ordered ZnSe0.5S0.5 (#123), superlattice with a 1 + 1 repeat / HSE06 / near-Fermi-level density of states (DOS, window half-width ≈ 0.4 eV): 0.151 states/eV per atom
V2InC (#194) / PET-MAD-S 1.6 (machine-learned potential) / E_form: -0.46 eV/atom